[DFT-PBEsol] Al₂IrRh (space group P4/mmm, tetragonal): phonon-limited resistivity at 300 K along the best direction = 5.20 μΩ cm, ratio of the highest to the lowest resistivity by direction = 1.05, resistivity at 300 K of a square wire 8 nm wide = 36.7 μΩ cm
[phonons alone in r2SCAN, at 300 K] Zr2ZnGa5 (space group I4/mmm): mean free path of electrons at 300 K in r2SCAN = 10.3 nm
[DFT-PBEsol] Ba₅O₆ (space group Cm, monoclinic): magnetic moment = 0.00 μB/atom
[r2SCAN, from the optical spectrum] Ga₃Mg₅ (space group C2/m, monoclinic): plasma energy of the free electrons = 5.54 eV